We ran vdW-DF3-opt1 on CaAg<sub>2</sub>GeS<sub>4</sub> (space group #121) (-0.5% uniaxial strain along [001]) and found that its D(E) averaged from about 0.2 eV below to about 0.2 eV above E<sub>F</sub> is 0.016 states/eV per atom.
When Sr<sub>2</sub>Pd<sub>2</sub>Al (space group #43) (+2% biaxial strain in the (001) plane) is calculated with SCAN, the D(E) averaged from about 0.2 eV below to about 0.2 eV above E<sub>F</sub> is 0.504 states/eV per atom.
We ran DFT-PBEsol on PbVNO<sub>2</sub> (space group #123) (on the lattice of PbTaNO2) and found that its D(E) averaged from about 0.2 eV below to about 0.2 eV above E<sub>F</sub> is 0.394 states/eV per atom and its maximum site-projected spin moment is 0.000 μ_B.
When ε-TaN (space group #189) (+3% uniaxial strain along [1-100]) is calculated with MS2 (remark: doubtful: the average over energy may be far from the value at the Fermi level itself, and can even change the other way), the D(E) averaged from about 0.2 eV below to about 0.2 eV above E<sub>F</sub> is 0.100 states/eV per atom.
When TaRh<sub>6</sub>Au<sub>2</sub> (space group #71) is calculated with DFT-PBEsol, the D(E) averaged from about 0.2 eV below to about 0.2 eV above E<sub>F</sub> is 1.127 states/eV per atom.
When Ni<sub>5</sub>In<sub>3</sub> (space group #65) (+0.8% biaxial strain in the (010) plane) is calculated with DFT-HSE06 (remark: doubtful: the k-mesh, or the interpolation on it, may be too coarse), the D(E) averaged from about 0.2 eV below to about 0.2 eV above E<sub>F</sub> is 0.407 states/eV per atom.
When Pd₃TeSSe₄ (space group P3m1) (+1% biaxial strain in the (0001) plane) is calculated with r2SCAN-L, the D(E) averaged from about 0.2 eV below to about 0.2 eV above E<sub>F</sub> is 0.437 states/eV per atom.
We ran DFT-PBEsol on NbAu (space group #123) (remark: doubtful: two programs disagree under PBEsol) and found that its D(E) averaged from about 0.2 eV below to about 0.2 eV above E<sub>F</sub> is 0.859 states/eV per atom and its average band velocity magnitude at E<sub>F</sub> is 5.336 10⁵ m/s.
We ran DFT-r2SCAN on TlInS (space group #12) and found that its D(E) averaged from about 0.2 eV below to about 0.2 eV above E<sub>F</sub> is 0.113 states/eV per atom.
We ran DFT-PBEsol on Nb<sub>2</sub>TaV<sub>2</sub>Al (space group #12) (+4.5% shear strain between [001] and [010]) and found that its D(E) averaged from about 0.2 eV below to about 0.2 eV above E<sub>F</sub> is 0.942 states/eV per atom, its E<sub>strain</sub> is 7.306 meV per atom and its stress in shear is 3.291 GPa.
We ran SCAN+rVV10 on CdIn<sub>8</sub> (space group #139) (at 2 GPa) and found that its D(E) averaged from about 0.2 eV below to about 0.2 eV above E<sub>F</sub> is 0.379 states/eV per atom.
We ran DFT (LDA) on In<sub>2</sub>AlP<sub>3</sub> (space group #12) and found that its D(E) averaged from about 0.2 eV below to about 0.2 eV above E<sub>F</sub> is 0.320 states/eV per atom.
We ran DFT-PBEsol on Ir<sub>3</sub>RhAl<sub>4</sub> (space group #10) and found that its D(E) averaged from about 0.2 eV below to about 0.2 eV above E<sub>F</sub> is 0.522 states/eV per atom.
When Li<sub>4</sub>MnTe<sub>4</sub> (space group #121) is calculated with DFT-HSE06, the D(E) averaged from about 0.2 eV below to about 0.2 eV above E<sub>F</sub> is 0.306 states/eV per atom, the spin polarization P close to the Fermi level is 99.80 % and the maximum site-projected spin moment is 4.216 μ_B.
We ran OFR2 on Rh<sub>4</sub>CuAl<sub>3</sub> (space group #47) (at 1.5 GPa) and found that its D(E) averaged from about 0.2 eV below to about 0.2 eV above E<sub>F</sub> is 0.424 states/eV per atom.
We ran PBEsol+D3(BJ) on Mg<sub>2</sub>Y<sub>6</sub>N (space group #225) (-2.4% biaxial strain in the (001) plane, other dimensions held) and found that its D(E) averaged from about 0.2 eV below to about 0.2 eV above E<sub>F</sub> is 1.127 states/eV per atom, its E<sub>strain</sub> is 12.68 meV per atom and its avg. in-plane stress (+ = tension) is -3.534 GPa.
When CrPd<sub>2</sub>Cu<sub>6</sub> (space group #12) is calculated with DFT-r2SCAN, the D(E) averaged from about 0.2 eV below to about 0.2 eV above E<sub>F</sub> is 0.396 states/eV per atom, the spin polarization P close to the Fermi level is 19.52 % and the maximum site-projected spin moment is 3.427 μ_B.
We ran optPBE-vdW on Nb<sub>2</sub>Ta<sub>5</sub> (space group #166) (on the lattice of Nb2W5) and found that its D(E) averaged from about 0.2 eV below to about 0.2 eV above E<sub>F</sub> is 1.287 states/eV per atom.
We ran DFT (LDA) on Ga<sub>2</sub>B<sub>2</sub>N<sub>3</sub>As (space group #156) (at 2 GPa) and found that its D(E) averaged from about 0.2 eV below to about 0.2 eV above E<sub>F</sub> is 0.197 states/eV per atom.
We ran DFT-PBEsol on HfWTi<sub>2</sub>Si<sub>4</sub> (space group #25) (at 6 GPa) and found that its D(E) averaged from about 0.2 eV below to about 0.2 eV above E<sub>F</sub> is 0.448 states/eV per atom.
When Al<sub>2</sub>B<sub>2</sub>P<sub>3</sub>Sb (space group #156) is calculated with r2SCAN+SOC, the D(E) averaged from about 0.2 eV below to about 0.2 eV above E<sub>F</sub> is 0.194 states/eV per atom.
When CaLiGa3 (space group I-4m2) (-4.5% uniaxial strain along [100], other dimensions held) is calculated with DFT-HSE06, the D(E) averaged from about 0.2 eV below to about 0.2 eV above E<sub>F</sub> is 0.292 states/eV per atom, the E<sub>strain</sub> is 8.779 meV per atom and the longitudinal stress in uniaxial tension (+) or compression (−) is -3.281 GPa.
When A15 Cr<sub>3</sub>Ir (+3% biaxial strain in the (001) plane, other dimensions held) is calculated with mBEEF, the D(E) averaged from about 0.2 eV below to about 0.2 eV above E<sub>F</sub> is 1.484 states/eV per atom, the E<sub>strain</sub> is 43.02 meV per atom and the avg. in-plane stress (+ = tension) is 17.94 GPa.
We ran DFT-PBEsol on Nb<sub>2</sub>CoNi<sub>2</sub>Si<sub>4</sub> (space group #156) and found that its D(E) averaged from about 0.2 eV below to about 0.2 eV above E<sub>F</sub> is 0.750 states/eV per atom, its polycrystalline shear modulus in the Voigt-Reuss-Hill approximation is 56.95 GPa, its E<sub>Hill</sub> is 154.3 GPa, its elastic tensor component C<sub>11</sub> is 242.3 GPa, its elastic tensor component C<sub>12</sub> is 143.6 GPa and its elastic tensor component C<sub>13</sub> is 141.5 GPa.